Simulation summary

We ran HSE on Ag replacing one Pd atom in isolated 1L pentagonal PdS$_2$ and found that its stable charge state at midgap Fermi level is 0.00 e, its upper end of the range of stable charges is 1 e and its minimum stable charge state is -1 e.